We ran B3LYP-D4/C-PCM with no outer waters on [VO(C6H6O7)(OH)(H2O)] in aqueous solution (distorted octahedral, singlet, ligand bound by 1 alcohol O and 2 carboxyl O, protonated at carboxyl O ×2; ligand, in any protonation state: citrate) and found that its r(V–O), ligand alcohol is 1.809 Å, its shortest V–ligand bond distance among the carboxyl O donors is 1.968 Å, its longest V–O(carboxyl) bond length is 2.537 Å, its V–oxo bond length is 1.576 Å, its d(V–OH) is 1.795 Å and its d(V–OH2) is 2.076 Å.